crystal; system; method; remark; a-axis length [Å]; b-axis lattice parameter [Å]; c [Å]
ZrO2, polar orthorhombic phase (Pca21); (101) film at -1% biaxial strain; r²SCAN; not checked against measurements; 5.284; 5.021; 5.094